Simulation summary

At the r²SCAN+rVV10 level, tetragonal (P42/nmc) HfO2 with Lu on 6.25% of the cation sites and compensating vacancies on 1.56% of the O sites (stress-free, one quasi-random Hf30Lu2O63 cell) shows a mean Bader charge of Lu of 2.24 e, a mean Bader charge of Hf of 2.74 e and a mean Bader charge of O of -1.37 e. According to r²SCAN+rVV10, antipolar orthorhombic (Pbca) Hf0.5Zr0.5O2 co-doped with 12.5 cat.% Lu and 12.5 cat.% Nb (stress-free, one quasi-random Hf12Zr12Lu4Nb4O64 cell) has a mean Bader charge of Lu of 2.22 e, a mean Bader charge of Hf of 2.73 e, a mean Bader charge of Zr of 2.69 e, a mean Bader charge of Nb of 2.88 e and a mean Bader charge of O of -1.33 e. At the r²SCAN+rVV10 level, monoclinic (P21/c) ZrO2 with Lu on 6.25% of the cation sites and Nb on 6.25% of the cation sites (stress-free, one quasi-random Zr28Lu2Nb2O64 cell) shows a mean Bader charge of Lu of 2.21 e, a mean Bader charge of Zr of 2.68 e, a mean Bader charge of Nb of 2.88 e and a mean Bader charge of O of -1.33 e. According to r²SCAN+rVV10, tetragonal P42/nmc Hf0.5Zr0.5O2 with Lu substituting 12.5% of the cation sites and charge-compensating vacancies on 3.12% of the O sites (stress-free, one quasi-random Hf14Zr14Lu4O62 cell) has a mean Bader charge of Lu of 2.23 e, a mean Bader charge of Hf of 2.73 e, a mean Bader charge of Zr of 2.70 e and a mean Bader charge of O of -1.37 e. According to r²SCAN+rVV10, (Lu,Nb)-codoped HfO2 in the non-polar Pbcn phase, with Lu on 12.5% and Nb on 12.5% of cation sites (stress-free, one quasi-random Hf24Lu4Nb4O64 cell) has a mean Bader charge of Lu of 2.23 e, a mean Bader charge of Hf of 2.74 e, a mean Bader charge of Nb of 2.90 e and a mean Bader charge of O of -1.35 e. At the r²SCAN+rVV10 level, polar orthorhombic ZrO2 (space group 29) with cation-site Lu at 6.25% and compensating O vacancies on 1.56% of the O sublattice ((001) film at -2% biaxial strain, one quasi-random Zr30Lu2O63 cell) shows a mean Bader charge of Lu of 2.20 e, a mean Bader charge of Zr of 2.68 e and a mean Bader charge of O of -1.35 e. According to r²SCAN+rVV10, monoclinic Hf0.5Zr0.5O2, space group P21/c, doped with lutetium (6.25% of cation sites) and containing 1.56% compensating oxygen vacancies (stress-free, one quasi-random Hf15Zr15Lu2O63 cell) has a mean Bader charge of Lu of 2.20 e, a mean Bader charge of Hf of 2.72 e, a mean Bader charge of Zr of 2.68 e and a mean Bader charge of O of -1.36 e. According to r²SCAN+rVV10, lutetium and tantalum co-doped tetragonal-phase Hf0.5Zr0.5O2 (P42/nmc), at 6.25% and 6.25% of cation sites, respectively (stress-free, one quasi-random Hf14Zr14Lu2Ta2O64 cell) has a mean Bader charge of Lu of 2.24 e, a mean Bader charge of Hf of 2.74 e, a mean Bader charge of Zr of 2.70 e, a mean Bader charge of Ta of 3.01 e and a mean Bader charge of O of -1.35 e. According to r²SCAN+rVV10, ZrO2:(Lu,Nb) in the polar Pca2₁ phase, on 12.5% and 12.5% of cation sites respectively (stress-free, one quasi-random Zr24Lu4Nb4O64 cell) has a mean Bader charge of Lu of 2.22 e, a mean Bader charge of Zr of 2.69 e, a mean Bader charge of Nb of 2.88 e and a mean Bader charge of O of -1.33 e. According to r²SCAN+rVV10, lutetium and niobium co-doped tetragonal-phase HfO2 (P42/nmc), at 3.12% and 3.12% of cation sites, respectively (stress-free, one quasi-random Hf30LuNbO64 cell) has a mean Bader charge of Lu of 2.23 e, a mean Bader charge of Hf of 2.74 e, a mean Bader charge of Nb of 2.84 e and a mean Bader charge of O of -1.36 e. According to r²SCAN+rVV10, monoclinic HfO2 (P21/c) alloyed with Lu and Nb at 6.25% and 6.25% of the metal sites, respectively (stress-free, one quasi-random Hf28Lu2Nb2O64 cell) has a mean Bader charge of Lu of 2.21 e, a mean Bader charge of Hf of 2.72 e, a mean Bader charge of Nb of 2.88 e and a mean Bader charge of O of -1.35 e. At the r²SCAN+rVV10 level, monoclinic (P21/c) Hf0.5Zr0.5O2 with Lu on 6.25% of the cation sites and compensating vacancies on 1.56% of the O sites (clamped to the polar phase's (111) plane at 0% biaxial strain, in its own lowest orientation, one quasi-random Hf15Zr15Lu2O63 cell) (remark: the monoclinic phase is strongly distorted) shows a mean Bader charge of Lu of 2.22 e, a mean Bader charge of Hf of 2.73 e, a mean Bader charge of Zr of 2.69 e and a mean Bader charge of O of -1.36 e. At the r²SCAN+rVV10 level, polar orthorhombic ZrO2 (space group 29) with cation-site Lu at 18.8% and compensating O vacancies on 4.69% of the O sublattice (stress-free, one quasi-random Zr26Lu6O61 cell) (remark: the polar phase is strongly distorted) shows a mean Bader charge of Lu of 2.22 e, a mean Bader charge of Zr of 2.68 e and a mean Bader charge of O of -1.36 e. According to r²SCAN+rVV10, Lu-doped antipolar orthorhombic Pbca ZrO2 with 6.25% Lu on the cation sites and 1.56% charge-compensating O vacancies on the O sites (stress-free, one quasi-random Zr30Lu2O63 cell) has a mean Bader charge of Lu of 2.20 e, a mean Bader charge of Zr of 2.69 e and a mean Bader charge of O of -1.35 e. At the r²SCAN+rVV10 level, polar orthorhombic (Pca21) ZrO2 with Lu on 6.25% of the cation sites and Ta on 6.25% of the cation sites (stress-free, one quasi-random Zr28Lu2Ta2O64 cell) shows a mean Bader charge of Lu of 2.22 e, a mean Bader charge of Zr of 2.69 e, a mean Bader charge of Ta of 3.04 e and a mean Bader charge of O of -1.34 e. At the r²SCAN+rVV10 level, monoclinic HfO2 (P21/c) alloyed with Lu and Ta at 12.5% and 12.5% of the metal sites, respectively (stress-free, one quasi-random Hf24Lu4Ta4O64 cell) shows a mean Bader charge of Lu of 2.21 e, a mean Bader charge of Hf of 2.72 e, a mean Bader charge of Ta of 3.04 e and a mean Bader charge of O of -1.35 e.